First-principles data

wurtzite AlN (P63mc), O on N's site next to Zr on Al's site, charge -1, spin 1/2, about Cs symmetry, nucleus: Al with 4 N at 1.85 to 1.89 Å, 3.32 Å from the atom with the most spin, mean of 2 alike / DD-PBE0 on HSE06 geometries (remark: the isotropic part lacks core polarization) / ²⁷Al isotropic hyperfine coupling constant: 23.8 MHz / axial part b of the aluminum-27 hyperfine interaction (A∥ = A_iso + 2b): 1.41 MHz